Computed values

Within PET-OMat-S (machine-learned potential), CsK$_{3}$Sc$_{4}$Te$_{8}$ (Imm2) is found to have a bulk modulus of 29 GPa. C substituting for N (C$_\text{N}$) in barium hydride nitride (Ba$_{2}$NH) (R3m) (1 in 7) was studied in r²SCAN, where its net spin moment of the cell equals 1 μB and its largest spin moment on one atom equals 0.338 μB. The (001) surface of LiYS2 (I41/amd) (11.0 Å film) was studied in r²SCAN, where its electron affinity equals 2.93 eV. The (11$\bar{2}$0) face of La$_{2}$Pt$_{2}$SbP (P3m1) (6.6 Å film) was studied in SOGGA, where its ionization potential equals 3.75 eV. Experiment gives undoped SiO2 (phase not stated) a band gap of 9.0 eV (indirect). C substituting for Si (C$_\text{Si}$) (site 1 of 4) in silicon(IV) oxide (SiO$_{2}$) (C2) (25% C) was studied in HSE06, where its computed widest gap near the Fermi level equals 7.940 eV and its computed gap between filled and empty levels equals 7.940 eV. Within PBEsol, CsCaSbCl$_{6}$ (P312) (remark: without LO-TO splitting) is found to have a highest zone-center phonon frequency of 257 cm⁻¹. Within LDA, Bi substituting for Te (Bi$_\text{Te}$) (site 4 of 4) in HfSnS$_{2}$Te$_{2}$ (P3m1) (1 in 12) is found to have a density of states within about 0.4 eV of the Fermi level of 0.362 states/eV per atom. Within HSE06, the (010) face of CuAlSSe (Cc) (11.5 Å film) is found to have an electron affinity of 3.43 eV. Ta substituting for Sc (Ta$_\text{Sc}$) in Sc$_{2}$TiRh$_{5}$B$_{2}$ (P4/mbm) (1 in 8) was studied in r²SCAN, where its substitution energy equals 1.90 eV. Within r²SCAN, NbZrTi2As2 (Cmcm) is found to have an elastic Debye temperature of 416.9 K. Within r²SCAN+rVV10+SOC, a neutral vacant Si site (Va$_\text{Si}$) (next to 3 Hf and 6 Pd) in HfPdSi (P31m) (27-atom cell, from the pure elements) is found to have a formation energy of 1.69 eV. Within LDA, a substitutional Pt impurity (Pt$_\text{S}$) (site 1 of 2) in elemental sulfur (S) (P3$_{2}$) (1 in 27) (remark: doubtful: it includes the strain energy of another functional's geometry) is found to have a substitution energy of 0.58 eV. Mg$_{4}$CoRh$_{3}$Si$_{2}$ (Amm2) was studied in HSE06, where its computed band gap equals 0.00 eV. YbPd$_{5}$ (P6/mmm) was studied in r²SCAN (remark: doubtful: two programs disagree under PBEsol), where its density of states within about 0.4 eV of the Fermi level equals 0.776 states/eV per atom. Mn substituting for Ta (Mn$_\text{Ta}$) in TaIrSi (Pnma) (1 in 8) was studied in r²SCAN, where its substitution energy equals 1.14 eV. As measured, MgSiO3 (enstatite, Pbca) has a formation enthalpy of -1545.6 kJ/mol (298 K, assessed for consistency with phase equilibria). MgSiO3 post-perovskite (Cmcm) was studied in HSE06, where its formation energy equals -2.68 eV per atom. HgB$_{2}$C$_{8}$N$_{8}$ (P$\bar{3}$m1) was studied in rVV10, where its formation energy equals 0.26 eV per atom. Within r²SCAN, a (110) slab of TiAg$_{2}$Al (about 8 Å thick, with Ta for the outermost Ti) is found to have a work function of 4.46 eV. A neutral C vacancy (next to 3 Mo and 1 Si) in MoSi2C3 (P63mc) (48-atom cell) was studied in r²SCAN, where its density of states within about 0.4 eV of the Fermi level equals 0.314 states/eV per atom. A neutral vacant Cr site (Va$_\text{Cr}$) in Ti$_{2}$CrCN$_{2}$ (I4mm) (30-atom cell, from the pure elements) was studied in HSE06 (remark: not the ground state; doubtful: it includes the strain energy of another functional's geometry), where its formation energy equals 1.93 eV. Within r²SCAN, a neutral As-on-Cl antisite in Sr2AsCl (R-3m) (28-atom cell) is found to have a mean outward shift of the defect site's first shell of neighbours of -0.081 Å and a largest shift of a host atom of 0.091 Å. A (11$\bar{2}$0) slab of YbHg$_{2}$ (about 10 Å thick, with Ag for the outermost Hg) was studied in HSE06, where its computed band gap equals 0.00 eV. A neutral vacant Cu site (Va$_\text{Cu}$) (next to 12 Cu) in Cu$_{7}$Zn (Fm$\bar{3}$m) (32-atom cell) was studied in HSE12s, where its density of states within about 0.4 eV of the Fermi level equals 0.228 states/eV per atom. N substituting for P (N$_\text{P}$) in a sheet of CrPO$_{5}$ (1 in 4) was studied in r²SCAN, where its net spin moment of the cell equals 4 μB and its largest spin moment on one atom equals 0.867 μB.